DFT results

formula & space group & system & method & remark & work function [eV] & measured \\
\hline
Ga & No. 63 & (0 1 0) facet, 4.0 Å thick & TM & - & 4.49 & Ga (Cmce): work function 4.25 eV \\
Nb$_{2}$TiVO$_{8}$ & No. 65 & (1 0 0) facet, 9.9 Å thick & r2SCAN+D3(BJ)-ATM & - & 4.74 & - \\
HfPd$_{2}$Au$_{6}$ & - & film, in (100) orientation,, ca. 12 Å thick, in the ordered crystal's own setting, outermost Au sites occupied by Hg & DFT (r2SCAN) & doubtful & 4.31 & - \\
Ta$_{7}$Mo & No. 166 & (11$\bar{2}$0) facet, 11.5 Å thick & rev-vdW-DF2 & - & 5.05 & - \\
Ba$_{2}$PtNi & No. 160 & (11$\bar{2}$0) facet, 8.6 Å thick & DFT (LDA) & - & 1.90 & - \\
AuAg$_{4}$In & No. 65 & (1 0 0) facet, 4.1 Å thick & hybrid DFT (HSE06) & doubtful: the k-mesh, or the interpolation on it, may be too coarse & 4.14 & - \\
La$_{8}$Al$_{2}$Ge & No. 12 & (0 0 1) facet, 6.7 Å thick & HISS & - & 3.10 & - \\
Zr$_{4}$FeGa & No. 124 & (1 1 0) facet, 9.1 Å thick & hybrid DFT (HSE06) & - & 3.06 & - \\
Ta2AlC MAX phase & P63/mmc & (10-10) surface, 13.3 Å film & r2SCAN+SOC & - & 4.24 & - \\
La$_{6}$In$_{2}$Al & No. 189 & (10$\bar{1}$0) facet, 21.9 Å thick & HSE12s & - & 2.67 & - \\
CoAu$_{3}$Al$_{6}$ & No. 156 & (11$\bar{2}$0) facet, 4.2 Å thick & hybrid DFT (HSE06) & - & 4.55 & - \\
B1 CdO & - & (0 0 1) facet, 16.5 Å thick & DFT (LDA) & doubtful & 5.19 & - \\
PdSnSe$_{2}$ & - & film, in (11$\bar{2}$0) orientation,, ca. 8 Å thick, in the ordered crystal's own setting, outermost Sn sites occupied by Pb & DFT-PBEsol & - & 4.29 & - \\
MgPtAs & No. 216 & (1 1 0) facet, 12.8 Å thick & DFT (r2SCAN) & - & 4.24 & - \\
MgCu$_{3}$Zn$_{2}$ & No. 194 & (10$\bar{1}$0) facet, 10.8 Å thick & DFT-PBEsol & - & 4.35 & - \\
Co$_{2}$Pt & No. 62 & (1 0 0) facet, 7.7 Å thick & DFT (LDA) & - & 4.83 & - \\
NiCu & - & film, in (001) orientation,, thickness ~12 Å, Ru replacing the outermost Cu atoms & mBEEF & doubtful & 4.96 & - \\
TiRu$_{6}$Si$_{5}$ & No. 65 & (0 1 0) facet, 6.2 Å thick & r2SCAN+SOC & - & 4.86 & - \\
LaAuZn2Ge & I4mm & (100) surface, 4.2 Å film & AM05 & - & 3.47 & - \\
Ti6In2O & Fm-3m & (111) surface, 4.8 Å film & DFT (r2SCAN) & - & 4.58 & - \\
Ti$_{2}$VCN$_{2}$ & No. 139 & (0 0 1) facet, 12.7 Å thick & hybrid DFT (HSE06) & - & 2.93 & - \\
ScZnIn & No. 189 & (10$\bar{1}$0) facet, 19.7 Å thick & DFT (LDA) & - & 3.73 & - \\
AuZn$_{4}$Ga & No. 123 & (1 1 0) facet, 7.3 Å thick & DFT-PBEsol & - & 4.47 & - \\
Hf$_{3}$NiGe$_{2}$ & No. 62 & (1 0 0) facet, 10.6 Å thick & hybrid DFT (HSE06) & - & 4.27 & - \\